Formula & Space group & System & Theory & Result \\
\hline
Mg$_2$Pb$_3$S$_3$Se$_2$ & R-3m & +1% biaxial strain in the (10-10) plane & PBEsol & calculated band gap 0.4 eV \\
Y$_4$ZrAl$_5$ & P4/mmm & - & r2SCAN+rVV10 & V/N 22 Å³/atom \\